DFT results

DFT (r2SCAN) gives Ho<sub>3</sub>BiS<sub>6</sub> (space group Ia-3, #206) a formation energy from the elements of -1.9 eV atom⁻¹.
band alignment in G0W0 (on r2SCAN's bands) gives V<sub>2</sub>W<sub>3</sub>O<sub>14</sub>(001) surface (space group Pmmn, #59) a G0W0 ionization potential of 8.79 eV and a depth of the G0W0 conduction band minimum below the vacuum level at the most stable surface of 6.63 eV.